compound	symmetry	case	functional	energy of substitution [eV]
L12 MnPt3	Pm-3m	Al substituting for Mn, 1 in 8	r2SCAN	-0.8